DFT results

crystal	symmetry	case	theory	surface energy per unit area [J/m^2]
(001)-oriented Al4(P2S6)3 surface	C2, monoclinic	-	r²SCAN+rVV10	0.14
(001)-oriented WNi surface	P21/m, monoclinic	NM calculation	DFT-r2SCAN	2.82
Cr3B2	P4/mbm	(111) surface	DFT-r2SCAN	3.28
Rh3Bi2S2	C2/m	(001) surface	r²SCAN+rVV10	0.39
(101)-oriented HfPtSi surface	Pnma, orthorhombic	-	DFT-r2SCAN	2.29
MnZrO3	R3c	(11-26) surface	r²SCAN+U	1.49
(100)-oriented Eu3InO surface	Pm-3m, cubic	-	DFT-r2SCAN	0.70
(311)-oriented Nb3Cr3N surface	Fd-3m, cubic	-	DFT-r2SCAN	2.73